Within HSE06, on the structure from r2SCAN+rVV10, tribarium silicate (I4/mcm) is found to have an electronic permittivity in HSE06 of 3.44.